Calculations on 2H-MoSe2 [P63/mmc] (temperature: 300, mass of: Se, mass: 32.1) with Boltzmann equation in r2SCAN+D4, with Se's mass set to 32.1 yield an off-diagonal share of the phonon thermal conductivity at 300 K from r2SCAN Boltzmann transport with one atomic species assigned a different mass of 0.07 %, a Γ_4ph/Γ_total of heat-carrying phonons at 300 K (r2SCAN, BTE, mass of one element changed) of 2.4 %, a phonon MFP at 50% κL accumulation at 300 K from the r2SCAN BTE with the atomic mass of one element modified of 194.0 nm, a lattice thermal conductivity along the a axis at 300 K from the Boltzmann transport equation in r2SCAN with the atomic mass of one element changed of 87.43 W/m-K, a b-axis lattice thermal conductivity at 300 K (BTE, r2SCAN) with the atomic mass of one element changed of 87.43 W/m-K and a c-axis lattice thermal conductivity at 300 K from the Boltzmann transport equation in r2SCAN with the atomic mass of one element altered of 2.79 W/m-K.
Calculations on As2 Hg1 Sr2 [Cmc21] (temperature: 300, mass of: Hg, mass: 112.4) with Boltzmann equation in r2SCAN+rVV10, with Hg's mass set to 112.4 yield an off-diagonal share of the phonon thermal conductivity at 300 K from r2SCAN Boltzmann transport with one atomic species assigned a different mass of 11.15 %, a Γ_4ph/Γ_total of heat-carrying phonons at 300 K (r2SCAN, BTE, mass of one element changed) of 7.2 %, a phonon MFP at 50% κL accumulation at 300 K from the r2SCAN BTE with the atomic mass of one element modified of 27.7 nm, a lattice thermal conductivity along the a axis at 300 K from the Boltzmann transport equation in r2SCAN with the atomic mass of one element changed of 1.84 W/m-K, a b-axis lattice thermal conductivity at 300 K (BTE, r2SCAN) with the atomic mass of one element changed of 1.00 W/m-K and a c-axis lattice thermal conductivity at 300 K from the Boltzmann transport equation in r2SCAN with the atomic mass of one element altered of 1.31 W/m-K.